First-principles data

At the DFT-r2SCAN level, Hf3N4 (space group Pnma) shows an E_form of -1.80 eV atom⁻¹.